Q: What does RPBE ΔSCF on r2SCAN+rVV10 geometries give for a surface Mo atom (bonded to O and 10 Mo, and to C of the adsorbate; 1.1 Å below the adsorbate-free surface's top heavy atom) beside intact adsorbed tricarbonyl(1,3-cyclohexadiene)ruthenium on Mo(110) with half a monolayer of O adsorbed at three-fold hollows in a (2×1) pattern (areal coverage of 0.89 per square nanometer) (remark: its lab check passed, but had no case like this; a bond of the surface opens)?
A: The core-level Mo 3d5/2 binding energy (from the Fermi level, calibrated to one measured line) is 227.89 eV and the core-level Mo 3d5/2 binding-energy shift (relative to the substrate's own line) is -0.01 eV.